Simulation summary

[DFT (PBE)] orthorhombic chromium tungsten molybdenum nitride (Cr₂WMoN₄) [No. 25], +0.75% equibiaxial strain in (001): calculated bandgap = 0.00 eV
[DFT (PBEsol)] monoclinic Al₂Sc₂GaYN₆ [No. 5], P = 4 GPa: orientationally averaged effective hole mass (harmonic average) = 0.471 mₑ
[DFT (r2SCAN)] trigonal Bi₈Se₃Te [No. 156] (remark: doubtful: it includes the strain energy of another functional's geometry): formation energy per atom = -0.15 eV/atom
[PBEsol+SOC] B2 ZnAu, -3.6% (001) biaxial strain, out-of-plane dimension fixed: mean density of states in a window of roughly ±0.2 eV centred on EF = 0.226 states/eV per atom, mean magnitude of the group velocity on the Fermi surface = 15.02 10⁵ m/s
[AM05] orthorhombic hafnium zirconium titanium sulfide (HfZr₂TiS₈) [No. 25] (remark: doubtful: it includes the strain energy of another functional's geometry): formation energy per atom = -1.23 eV/atom
[DFT (PBEsol)] cubic cesium lithium molybdenum selenide (CsLiMoSe₄) [No. 216] (remark: doubtful): mean high-frequency relative permittivity = 4.483, polarization-averaged long-wavelength refractive index = 2.117
[SCAN] tetragonal barium hafnium tin oxide (Ba₃HfSn₂O₉) [No. 123] (remark: doubtful): orientationally averaged effective hole mass (harmonic average) = 1.513 mₑ
[PBEsol+SOC] tetragonal SbAlP₂ [No. 115]: mean density of states in a window of roughly ±0.2 eV centred on EF = 0.382 states/eV per atom, mean magnitude of the group velocity on the Fermi surface = 5.139 10⁵ m/s
[DFT-LDA] cubic Al₂PdAu intermetallic [No. 225] (remark: doubtful): density = 10.15 g/cc
[DFT (PBEsol)] monoclinic sodium lithium aluminum oxide (Na₃LiAl₄O₈) [No. 5], fixed LiCu₃Al₄O₈ cell: orientationally averaged effective hole mass (harmonic average) = 2.405 mₑ
[DFT (PBE)] orthorhombic titanium palladium silicide (TiPdSi₂) [No. 26], -1% equibiaxial strain in (010): volume per atom = 14.8 A^3/atom
[LAK] orthorhombic zinc scandium aluminum oxide (ZnScAlO₄) [No. 74]: calculated smallest valence-to-conduction band gap at the same k-point = 4.250 eV